Calculated properties

## RbAuS (Cmcm)
DFT-r2SCAN results
E_f: -0.87 eV/atom

## nickel gallium oxide (NiGa₁₂O₁₉) (R3̄), temperature: 300
Boltzmann equation in r2SCAN results
average phonon linewidth-to-frequency ratio at 300 K from the Boltzmann transport equation with r2SCAN: 1.62 %
proportion of κ_L due to wave-like phonon tunnelling at 300 K (Boltzmann equation, r2SCAN): 8.63 %